- Hf2TaMoS8 [P3m1]: rVV10 DOS within ~0.4 eV of E$_F$ 0.381 states/eV per atom, arithmetic mean of the Voigt and Reuss shear moduli 29.04 GPa, E$_{VRH}$ 71.40 GPa, elastic tensor component C$_{11}$ 143.1 GPa, elastic tensor component C$_{12}$ 29.76 GPa, elastic tensor component C$_{13}$ 13.34 GPa
- Pt3Ir2Co5 [P3m1], +0.75% biaxial strain in the (0001) plane: r2SCAN a 2.697 angstrom, lattice parameter c 21.16 angstrom, density ρ 15.76 g cm⁻³, ⟨d$_{NN}$⟩ 2.540 angstrom, shortest Ir–neighbor distance in the first coordination shell 2.604 angstrom, maximum first-shell Ir–neighbour separation r$_{max}$ 2.823 angstrom
- Fe6NiGe [P4/mmm]: PBEsol formation energy per atom -0.04 eV/atom
- Bi$_6$S$_2$Te$_7$ [C2/m]: r2SCAN average volume per atom 34.8 Å^3/atom
- InGa4N5 [Cm], at 3 GPa: r2SCAN maximum first-shell Ga–neighbour separation r$_{max}$ 1.962 angstrom, volume change -1.581 %
- YIn$_5$AlN$_7$ [R3m], -1% isotropic strain within the (0001) plane: PET-OMAD-S (machine-learned potential) strain-induced change in total energy 2.943 meV/atom, mean in-plane stress (negative in compression) -3.937 GPa
- Ti$_2$Ge [I4/mcm]: BEEF-vdW (remark: doubtful: it includes the strain energy of another functional's geometry) formation energy per atom -0.53 eV/atom
- MgCoNi$_3$O$_8$ [R-3m]: CHGNet 0.3.0 (machine-learned potential) arithmetic mean of the Voigt and Reuss shear moduli 38.33 GPa, E$_{VRH}$ 98.33 GPa, elastic tensor component C$_{11}$ 183.3 GPa, elastic tensor component C$_{12}$ 68.04 GPa, elastic tensor component C$_{13}$ 37.38 GPa, elastic tensor component C$_{33}$ 85.87 GPa
- ordered Pb$_3$ZnTe$_{0.5}$S$_{0.5}$Se$_3$ [I4mm]: SevenNet-0 (machine-learned potential) formation energy per atom -0.45 eV/atom
- Mg5Y [P4/mmm]: MACE-MPA-0 (machine-learned potential) relative total energy (Cmmm phase taken as zero) 14.51 meV/atom
- YCo$_3$Ni$_2$ [P6/mmm], magnetic moments in a 120° arrangement: PBEsol (remark: doubtful) ΔE with respect to the parallel-spin start 87.61 meV per Co atom
- Sc2GeTe4 [I-4m2]: HSE06 calculated band gap E$_g$ 0.83 eV
- ordered Mg$_{0.375}$Hg$_{0.125}$Zn$_{0.5}$Te [P3m1]: r2SCAN electron effective mass m* 0.12 m_0
- Ir$_4$Rh$_4$Zn$_4$MgAl$_3$ [P-42m]: PET-OMAD-S (machine-learned potential) arithmetic mean of the Voigt and Reuss shear moduli 95.25 GPa, E$_{VRH}$ 246.1 GPa, elastic tensor component C$_{11}$ 295.8 GPa, elastic tensor component C$_{12}$ 150.7 GPa, elastic tensor component C$_{13}$ 151.2 GPa, elastic tensor component C$_{33}$ 278.9 GPa
- RhNi$_7$ [Fm-3m], -2.4% biaxial (001) strain at constant perpendicular cell length: HSE06 calculated band gap E$_g$ 0.00 eV
- CaCuO2 [P21/m], at 6 GPa: HSE06 DOS within ~0.2 eV of E$_F$ 0.158 states/eV per atom